Simulation summary

We ran GGA-PBEsol on CuInSnTeSe3 in P1 (-2.4% uniaxial strain parallel to [010]) and found that its energy relative to the unstrained cell is 1.377 meV/atom and its uniaxial stress, positive in tension is -0.617 GPa.
We ran PET-OMAD-S+D3(BJ) (machine-learned potential) on Mg2CdS2Te in Cmc2_1 (ε_biax = +1.5% in the (001) plane) and found that its energy relative to the unstrained cell is 2.839 meV/atom and its mean in-plane stress, positive in tension is 1.165 GPa.
We ran SevenNet-l3i5 (machine-learned potential) on MgHg2Zn3Te6 in P3m1 (ε_biax = -1.2% in the (10-10) plane) and found that its energy relative to the unstrained cell is 1.781 meV/atom and its mean in-plane stress, positive in tension is -0.723 GPa.
When SnS in Imm2 (+2% uniaxial strain along [001], other dimensions held) is calculated with rev-vdW-DF2, the energy relative to the unstrained cell is 2.738 meV/atom and the uniaxial stress, positive in tension is 1.846 GPa.
When GeC (germanium carbide) in P6_3/mmc ([0001] axis strained by -3.6%, remaining dimensions unchanged) is calculated with rev-vdW-DF2, the energy relative to the unstrained cell is 2.824 meV/atom and the uniaxial stress, positive in tension is -1.342 GPa.
We ran MACE-MPA-0 (machine-learned potential) on Sc2VAsO8 in I-4 (+1% uniaxial strain along [001]) and found that its energy relative to the unstrained cell is 0.450 meV/atom and its uniaxial stress, positive in tension is 1.319 GPa.
We ran GGA-PBEsol on In4AlP4As in R3m (ε_biax = +2% in the (11-20) plane) and found that its energy relative to the unstrained cell is 7.997 meV/atom and its mean in-plane stress, positive in tension is 2.550 GPa.
We ran MACE-MPA-0 (machine-learned potential) on SnGeSi6 in I-4 (+2.4% biaxial strain in the (100) plane) and found that its energy relative to the unstrained cell is 9.631 meV/atom and its mean in-plane stress, positive in tension is 2.765 GPa.